- Al4Sb3As (P-43m): DFT-LDA hole conductivity effective mass (directional harmonic mean) 0.177 m0, Voigt–Reuss–Hill shear modulus 32.60 GPa, isotropic Young's modulus in the Voigt–Reuss–Hill (VRH) scheme 82.89 GPa, frequency of the highest optical mode at Γ in the computed cell 354.8 cm⁻¹, mixing enthalpy with respect to F-43m AlAs and F-43m AlSb 22.40 meV per atom, Poisson's ratio from the Hill-averaged bulk and shear moduli 0.271
- anti-CdCl2-type dicesium oxide: DFT-LDA hole conductivity effective mass (directional harmonic mean) 1.468 m0
- GaAs (gallium monoarsenide): GLLB-SC hole conductivity effective mass (directional harmonic mean) 0.097 m0; vs experiment: hole mass = 0.45 m_e (zincblende)
- RbSnAs (P63mc, #186): DFT-LDA hole conductivity effective mass (directional harmonic mean) 0.216 m0, Voigt–Reuss–Hill shear modulus 18.98 GPa, isotropic Young's modulus in the Voigt–Reuss–Hill (VRH) scheme 47.29 GPa, c11 59.19 GPa, c12 20.27 GPa
- GaB2N2P (I-4m2, #119), biaxially strained by +3.6% in the (001) plane: r²SCAN hole conductivity effective mass (directional harmonic mean) 0.368 m0, strain-induced change in total energy 29.42 meV per atom, mean in-plane normal stress in the tension-positive convention 13.09 GPa
- BGaP2 (P-4m2, #115): MS2 hole conductivity effective mass (directional harmonic mean) 0.278 m0
- berndtite (stannic sulfide) (P-3m1, #164), biaxially strained by -1% in the (0001) plane: PBE+D3(BJ) hole conductivity effective mass (directional harmonic mean) 0.899 m0, Voigt–Reuss–Hill shear modulus 23.57 GPa, isotropic Young's modulus in the Voigt–Reuss–Hill (VRH) scheme 58.56 GPa, c11 135.0 GPa, c12 35.97 GPa
- wurtzite cadmium monosulfide, at p = 1.5 GPa: GGA-PBEsol hole conductivity effective mass (directional harmonic mean) 0.322 m0, Voigt–Reuss–Hill shear modulus 16.13 GPa, isotropic Young's modulus in the Voigt–Reuss–Hill (VRH) scheme 44.86 GPa, c11 91.03 GPa, c12 60.40 GPa; vs experiment: CdS (P63mc) at ambient pressure: hole mass = 0.8 m_e (density-of-states); CdS (hexagonal, P63mc) at ambient pressure: shear modulus = 15 GPa (polycrystal, 293 K), Young's modulus = 42 GPa (293 K, polycrystal average from single-crystal data), C11 = 87 GPa (single crystal, 298 K), C12 = 58.1 GPa (single crystal, constant electric field)